{"formula": "ordered InAs0.5Sb0.5", "sg": "P-4m2, tetragonal", "xc": "PET-OMat-S (machine-learned potential)", "remark": "without LO-TO splitting", "highest Γ-point phonon frequency [cm⁻¹]": 185}
{"formula": "TiW", "sg": "Pm-3m, cubic", "xc": "DFT (PBEsol)", "remark": "without LO-TO splitting", "highest Γ-point phonon frequency [cm⁻¹]": 247}